We ran r2SCAN+SOC on hole-type charge carriers in BiLaO₄ (P2₁/c) (remark: The undoped crystal's own electrons and holes change the coefficient by 10 μV/K or more up to 10¹⁸ per cm³ at 900 K, and the second set's often at heavier doping and lower temperature too. Those values hang on the gap, and on giving electrons and holes the same relaxation time. r2SCAN usually makes a gap too narrow. HSE06 gives these bands a gap of 2.23 eV) and found that its S at carrier concentration 1e+18 cm⁻³ and T = 600 K is 758 μV K⁻¹, its S at carrier concentration 1e+19 cm⁻³ and T = 600 K is 560 μV K⁻¹, its S at carrier concentration 1e+20 cm⁻³ and T = 600 K is 362 μV K⁻¹ and its S at carrier concentration 1e+21 cm⁻³ and T = 600 K is 172 μV K⁻¹.
When electron transport in HgCu₂GeTeSe₃ (Cm) is calculated with r2SCAN+SOC (remark: The undoped crystal's own electrons and holes change the coefficient by 10 μV/K or more up to 10¹⁹ per cm³ at 300 K, up to 10¹⁹ at 600 K and up to 10²⁰ at 900 K, and the second set's often at heavier doping and lower temperature too. Those values hang on the overlap, and on giving electrons and holes the same relaxation time. r2SCAN can close a real gap. HSE06 gives these bands a gap of 0.38 eV), the S at carrier concentration 1e+18 cm⁻³ and T = 600 K is -55 μV K⁻¹, the S at carrier concentration 1e+19 cm⁻³ and T = 600 K is -75 μV K⁻¹ and the S at carrier concentration 1e+20 cm⁻³ and T = 600 K is -86 μV K⁻¹.
When electron transport in PdBaO₃ (P6₃mc) is calculated with HSE06+SOC, the S at carrier concentration 1e+18 cm⁻³ and T = 600 K is -784 μV K⁻¹, the S at carrier concentration 1e+19 cm⁻³ and T = 600 K is -586 μV K⁻¹, the S at carrier concentration 1e+20 cm⁻³ and T = 600 K is -388 μV K⁻¹ and the S at carrier concentration 1e+21 cm⁻³ and T = 600 K is -195 μV K⁻¹.
When holes in BaSr3Ca2Mo2O12 (R3m) is calculated with HSE06+SOC, the S at carrier concentration 1e+18 cm⁻³ and T = 600 K is 803 μV K⁻¹, the S at carrier concentration 1e+19 cm⁻³ and T = 600 K is 605 μV K⁻¹, the S at carrier concentration 1e+20 cm⁻³ and T = 600 K is 407 μV K⁻¹ and the S at carrier concentration 1e+21 cm⁻³ and T = 600 K is 210 μV K⁻¹.
We ran HSE06+SOC on electron transport in Sr₅P₄ (Cmce) and found that its S at carrier concentration 1e+18 cm⁻³ and T = 600 K is -757 μV K⁻¹, its S at carrier concentration 1e+19 cm⁻³ and T = 600 K is -558 μV K⁻¹, its S at carrier concentration 1e+20 cm⁻³ and T = 600 K is -360 μV K⁻¹ and its S at carrier concentration 1e+21 cm⁻³ and T = 600 K is -160 μV K⁻¹.
We ran HSE06+SOC on electrons in PbSn3Te4 (Pm-3m) and found that its S at carrier concentration 1e+18 cm⁻³ and T = 600 K is 25 μV K⁻¹, its S at carrier concentration 1e+19 cm⁻³ and T = 600 K is -4 μV K⁻¹, its S at carrier concentration 1e+20 cm⁻³ and T = 600 K is -75 μV K⁻¹ and its S at carrier concentration 1e+21 cm⁻³ and T = 600 K is -82 μV K⁻¹.
When hole-type charge carriers in Na₂O₂ (sodium peroxide) (P-62m) is calculated with HSE06+SOC, the S at carrier concentration 1e+18 cm⁻³ and T = 600 K is 796 μV K⁻¹, the S at carrier concentration 1e+19 cm⁻³ and T = 600 K is 598 μV K⁻¹, the S at carrier concentration 1e+20 cm⁻³ and T = 600 K is 401 μV K⁻¹ and the S at carrier concentration 1e+21 cm⁻³ and T = 600 K is 209 μV K⁻¹.
We ran r2SCAN+SOC on hole-type charge carriers in InB₅O₁₀H₂ (C2) (remark: The holes are so heavy that they may hop rather than move in bands, which the calculation assumes) and found that its S at carrier concentration 1e+18 cm⁻³ and T = 600 K is 835 μV K⁻¹, its S at carrier concentration 1e+19 cm⁻³ and T = 600 K is 637 μV K⁻¹, its S at carrier concentration 1e+20 cm⁻³ and T = 600 K is 438 μV K⁻¹ and its S at carrier concentration 1e+21 cm⁻³ and T = 600 K is 239 μV K⁻¹.
When electron transport in C (carbon) (R-3m) is calculated with HSE06+SOC, the S at carrier concentration 1e+18 cm⁻³ and T = 600 K is -5 μV K⁻¹, the S at carrier concentration 1e+19 cm⁻³ and T = 600 K is -12 μV K⁻¹ and the S at carrier concentration 1e+20 cm⁻³ and T = 600 K is -53 μV K⁻¹.
When hole-type charge carriers in cubic boron arsenide (F-43m) is calculated with HSE06+SOC, the S at carrier concentration 1e+18 cm⁻³ and T = 600 K is 540 μV K⁻¹, the S at carrier concentration 1e+19 cm⁻³ and T = 600 K is 345 μV K⁻¹, the S at carrier concentration 1e+20 cm⁻³ and T = 600 K is 172 μV K⁻¹ and the S at carrier concentration 1e+21 cm⁻³ and T = 600 K is 62 μV K⁻¹.
When hole-type charge carriers in BaSeO₃ (barium selenite) (P2₁/m) is calculated with HSE06+SOC, the S at carrier concentration 1e+18 cm⁻³ and T = 600 K is 732 μV K⁻¹, the S at carrier concentration 1e+19 cm⁻³ and T = 600 K is 534 μV K⁻¹, the S at carrier concentration 1e+20 cm⁻³ and T = 600 K is 336 μV K⁻¹ and the S at carrier concentration 1e+21 cm⁻³ and T = 600 K is 150 μV K⁻¹.
We ran r2SCAN+SOC on hole-type charge carriers in AlCuGeTe₄ (I-4) (remark: The undoped crystal's own electrons and holes change the coefficient by 10 μV/K or more up to 10¹⁸ per cm³ at 300 K, up to 10¹⁹ at 600 K and up to 10²⁰ at 900 K, and the second set's often at heavier doping and lower temperature too. Those values hang on the gap, and on giving electrons and holes the same relaxation time. r2SCAN usually makes a gap too narrow. HSE06 gives these bands a gap of 0.56 eV) and found that its S at carrier concentration 1e+18 cm⁻³ and T = 600 K is 42 μV K⁻¹, its S at carrier concentration 1e+19 cm⁻³ and T = 600 K is 221 μV K⁻¹, its S at carrier concentration 1e+20 cm⁻³ and T = 600 K is 187 μV K⁻¹ and its S at carrier concentration 1e+21 cm⁻³ and T = 600 K is 83 μV K⁻¹.